First-principles data

SCAN predicts that a neutral vacancy on the S sublattice (V_S) (next to 3 Mg and 1 Zn) in MgZn₃S₂Se₂ (space group P3m1, No. 156) (32-atom cell, from the pure elements) (remark: doubtful: it includes the strain energy of another functional's geometry) has a formation energy of 4.46 eV.
PBE+D3(BJ) gives a two-dimensional crystal of InAl₂GaSe₆ (space group Cm, No. 8) (2 layers) a mean distance to the nearest neighbour of 2.440 Å, a height between the outermost atoms of 14.88 Å and a mean spacing of the layers of 8.683 Å.
SCAN gives Pt8GeSi7 (space group Pm) (remark: doubtful: it includes the strain energy of another functional's geometry) a formation energy of -0.79 eV per atom.
PBEsol predicts that a neutral vacancy on the Te sublattice (V_Te) in ordered ZnSe₀.₅Te₀.₅ (space group P4̄m2, No. 115) (32-atom cell, from the pure elements) has a formation energy of 2.84 eV.
PBE gives N substituting for C (next to 6 Nb) in HfNbAlC (space group P-3m1) (1 in 8) a substitution energy of -0.74 eV.
PBE predicts that L12 Fe₃Ni(111) (8.3 Å film) has a work function of 4.79 eV.
PBEsol gives the (110) surface of ZnO (space group F-43m) (9.7 Å film) an electron affinity of 4.91 eV. In experiments on ZnO (P63mc), the electron affinity is 4.3 eV.
PBEsol gives a neutral vacancy on the Sb sublattice (V_Sb) (site 1 of 2) in In₃AsSb₂ (space group P3m1, No. 156) (24-atom cell, from the pure elements) a formation energy of 2.02 eV.